4H-SiC (space group P63mc), Mn on Si's site, 4H polytype, quasi-cubic (k) Si site, charge -2, 5 unpaired electrons, no free-carrier scattering, 1e20 defects/cm³, 300 K, relaxation-time approximation; r²SCAN + T-matrix and Boltzmann transport (remark: this method missed its lab check on dopants that give free carriers; the defect's scattering is probably a little low; leaves out scattering by the defect's spin or reorientation); phonon frequency (below which 50% of the heat is carried): 2.6 THz; phonon mean free path (below which 50% of the heat is carried): 1700 nm